Simulation summary

Q: What does DFT-PBEsol give for the band of the Si-O stretch of OH bonded to Si (2 modes per cell) at the reacting site before the step O-H* + HfCl4 → O-HfCl3* + HCl on Si(100)-(2×1) surface made up of H–Si–Si–OH dimers with all OH groups on one side of the row (lateral cell size 1.2 nm²)?
A: The harmonic wavenumber (intensity-weighted mean) is 797 cm-1.